| compound | system | theory | remark | result |
|---|---|---|---|---|
| RuO2 on O-precovered Ru(0001) (3.9 O/nm²) | lateral cell area: 1.02 nm² | rev-vdW-DF2 | this method missed its lab check on clean surfaces; the layer rearranges into a higher form than its reference, and a lower one may exist | adsorption energy E_ads (negative = bound) -4.35 eV; coverage-induced change in adsorption energy from the clean surface (positive if weaker) 0.68 eV |
| neopentane adsorbed on α-cristobalite SiO2(101) with 4.9 single silanols per nm² | coverage 0.61 per nm², intact | r²SCAN+rVV10 | this method missed its lab check | adsorption energy (negative if bound) -0.34 eV |
| atomic H adsorbed on Si(100)-(2×1), with one H on each dimer atom | 0.85/nm² coverage | r²SCAN+rVV10 | not checked against measurements; a bond of the surface opens | adsorption energy (negative if bound) -1.31 eV; adsorption energy referenced to half a gas-phase H2 molecule 1.03 eV |
| butanal adsorbed on amorphous Al2O3 with 7.2 OH per nm² | undissociated, 0.90 molecules/nm² | ωB97M-V//r²SCAN+rVV10 | not checked against measurements; one small patch, and a learned potential made the glass; the surface is metastable, as it has a lower form | adsorption energy (negative if bound) -1.22 eV |
| NiCp2 adsorbed on β-Si3N4(0001) with 6.0 NH2 and 6.0 NH per nm² | undissociated, 0.67 molecules/nm² | RPBE-D3//r²SCAN+rVV10 | not checked against measurements | adsorption energy (negative if bound) -0.52 eV |
| Cl_ad on the Si/Ti-terminated (0001) facet of Ti5Si3 | - | rev-vdW-DF2 | this method missed its lab check; the program warned about an electronic state | adsorption energy E_ads (negative = bound) -5.11 eV; formation energy w.r.t. HCl(g) + H2(g) -2.83 eV |
| CO2 adsorbed on bare monoclinic HfO2(-111) | coverage 0.76 per nm², intact | RPBE-D3//r²SCAN+rVV10 | - | adsorption energy (negative if bound) -0.54 eV |
| CF4/Cu(111) adsorption system | - | rev-vdW-DF2 | this method missed its lab check | adsorption energy E_ads (negative = bound) -0.13 eV; ΔE_f (vs. HF(g), CH4(g), H2(g)) 2.38 eV |
| H2 adsorbed on Ir(111) with a precoverage of 5.8 CO nm⁻² | lateral cell area: 1.03 nm² | optB88-vdW//rev-vdW-DF2 | the same calculation in rev-vdW-DF2 missed its lab check on clean surfaces | adsorption energy E_ads (negative = bound) -0.11 eV; coverage-induced change in adsorption energy from the clean surface (positive if weaker) -0.05 eV |
| pyridine adsorbed on bare amorphous InGaZnO4 | undissociated, 0.86 molecules/nm² | r²SCAN+rVV10 | not checked against measurements; one small patch, and a learned potential made the glass | adsorption energy (negative if bound) -1.91 eV |
| Rh(CH2CHCH2)3/Rh(211) adsorption system | - | rev-vdW-DF2 | this method missed its lab check; some starts fell apart, so it may be short-lived | adsorption energy E_ads (negative = bound) -4.30 eV; formation energy, ΔE_form, using solid Rh, CH4 gas and H2 gas as references 6.14 eV |
| HfCp2Cl2 adsorbed on bare monoclinic WO3(001) | undissociated, 0.92 molecules/nm² | HSE06-D3//r²SCAN+rVV10 | not checked against measurements; at best metastable, as a reacted form is lower in r2SCAN+rVV10 | adsorption energy (negative if bound) -1.33 eV |
| 1,3-cyclohexadiene/Mo(111) adsorption system | chd: 1,3-cyclohexadiene | optB88-vdW//rev-vdW-DF2 | the same calculation in rev-vdW-DF2 missed its lab check | adsorption energy E_ads (negative = bound) -2.37 eV; formation energy w.r.t. CH4(g) + H2(g) 4.13 eV |